Simulation summary

| crystal | symmetry | method | imaginary refractive index k of the film at 193 nm | thin-film refractive index (n) at λ = 193 nm |
|---|---|---|---|---|
| Hg₃Te₂S | #44 | r²SCAN+rVV10, with independent particles | 1.90 | 1.90 |
| SiSe₂ | #82 | r²SCAN with the gap of HSE06, with independent particles | 1.21 | 2.20 |
| CdZnSn₂Sb₄ | #82 | r²SCAN+rVV10 with the gap of HSE06, with independent particles | 2.29 | 0.97 |
| InSb₃O₆ | #61 | r²SCAN+rVV10 with the gap of HSE06, with independent particles | 1.13 | 2.24 |
| Ba2La2TiNb2O12 | R-3 | r²SCAN with the gap of HSE06, with independent particles | 0.88 | 2.76 |
| CsCaInS3 | C2/c | r²SCAN with the gap of HSE06, with independent particles | 1.40 | 2.30 |
| Ba₂OTe | #129 | r²SCAN+rVV10 with the gap of HSE06, with independent particles | 1.51 | 2.04 |
| ZnGe₂Cl₆ | #162 | r²SCAN with the gap of HSE06, with independent particles | 1.18 | 2.27 |